- NaS (P63/mmc): SevenNet-l3i5 (machine-learned potential) energy relative to the P-62m structure 543.0 meV/atom